Computed values

the gas-phase reaction Ta(NtBu)(NEt2)3 → Ta(NtBu)(NEt2)2 + NEt2; r²SCAN-D4//PBE0-D3(BJ) (remark: not checked against measurements); bond dissociation enthalpy at 298 K 350.8 kJ/mol
gas-phase reaction Ge(MeCp)2 → Ge(MeCp) + MeCp; PBE0-D3(BJ) (remark: not checked against measurements); bond dissociation enthalpy at 298 K 257.7 kJ/mol; entropy change of the reaction at 298 K and 1 bar 196 J/(mol K)
gas-phase reaction SiCl → Si + Cl; ωB97M-V//PBE0-D3(BJ); bond dissociation enthalpy at 298 K 434.1 kJ/mol; ΔG (298 K, 1 bar) 406 kJ/mol; ΔG (500 K, 1 bar) 386 kJ/mol; ΔG (700 K, 1 bar) 366 kJ/mol
the gas-phase reaction GaBr3(PMe3) → GaBr3 + PMe3; r²SCAN-D4//PBE0-D3(BJ) (remark: this method missed its lab check); bond dissociation enthalpy at 298 K 149.0 kJ/mol
gas-phase reaction In(NH2)3 → In(NH2)2 + NH2; ωB97M-V//PBE0-D3(BJ) (remark: not checked against measurements); bond dissociation enthalpy at 298 K 302.3 kJ/mol; ΔG (298 K, 1 bar) 253 kJ/mol; ΔG (500 K, 1 bar) 220 kJ/mol; ΔG (700 K, 1 bar) 187 kJ/mol
gas-phase reaction SbH3 → SbH2 + H; ωB97M(2)//PBE0-D3(BJ); bond dissociation enthalpy at 298 K 278.4 kJ/mol
gas-phase reaction AlMe2(hmds) → AlMe2 + hmds, hmds: bis(trimethylsilyl)amido; ωB97M(2)//PBE0-D3(BJ) (remark: not checked against measurements); bond dissociation enthalpy at 298 K 479.8 kJ/mol
gas-phase reaction Pd(MeCp)2 → Pd(MeCp) + MeCp; ωB97M(2)//PBE0-D3(BJ) (remark: not checked against measurements; a ground state's spin is unsure); bond dissociation enthalpy at 298 K 257.4 kJ/mol